Computed values

When Y2PtN2 (I4/mmm) is calculated with r2SCAN, the interband imaginary permittivity ε″ at 3 eV is 4.3 and the interband imaginary permittivity ε″ at 5 eV is 7.1.
When NiTeS<sub>2</sub> (R-3m, no. 166) is calculated with r2SCAN, the interband imaginary permittivity ε″ at 3 eV is 10 and the interband imaginary permittivity ε″ at 5 eV is 4.9.
We ran r²SCAN+rVV10 on NH<sub>4</sub>Te<sub>2</sub> (I-42m, no. 121) and found that its interband imaginary permittivity ε″ at 3 eV is 0.12 and its interband imaginary permittivity ε″ at 5 eV is 3.2.
When Sc<sub>2</sub>HfIr<sub>3</sub> (Cmmm, no. 65) is calculated with r2SCAN, the interband imaginary permittivity ε″ at 3 eV is 12 and the interband imaginary permittivity ε″ at 5 eV is 17.
We ran r2SCAN on W<sub>3</sub>NiB<sub>3</sub> (Cmcm, no. 63) and found that its interband imaginary permittivity ε″ at 0.5 eV is 57, its interband imaginary permittivity ε″ at 0.75 eV is 55, its interband imaginary permittivity ε″ at 1 eV is 47, its interband imaginary permittivity ε″ at 1.25 eV is 34, its interband imaginary permittivity ε″ at 1.5 eV is 29 and its interband imaginary permittivity ε″ at 2 eV is 26.
When Mg<sub>5</sub>Sn<sub>6</sub> (Immm, no. 71) is calculated with r2SCAN, the interband imaginary permittivity ε″ at 3 eV is 20 and the interband imaginary permittivity ε″ at 5 eV is 2.3.
We ran r2SCAN on YbAuSi (Imm2) and found that its interband imaginary permittivity ε″ at 0.5 eV is 63, its interband imaginary permittivity ε″ at 0.75 eV is 41, its interband imaginary permittivity ε″ at 1 eV is 20, its interband imaginary permittivity ε″ at 1.25 eV is 15, its interband imaginary permittivity ε″ at 1.5 eV is 17 and its interband imaginary permittivity ε″ at 2 eV is 14.
When Mg<sub>2</sub>Pd<sub>3</sub>Hg (Cmmm, no. 65) is calculated with r2SCAN, the interband imaginary permittivity ε″ at 3 eV is 7.3 and the interband imaginary permittivity ε″ at 5 eV is 4.8.